Calculated properties

Formula & Functional & Remark & Formation energy (against Ni(s), CH4(g), NH3(g) and H2(g)) [eV] \\
\hline
Ni(CH$_3$N(CH$_2$)CH$_2$CH$_2$N(CH$_3$)CH$_3$) on the Al-terminated NiAl(100) surface & optB88-vdW//rev-vdW-DF2 & the same calculation in rev-vdW-DF2 missed its lab check & 3.13 \\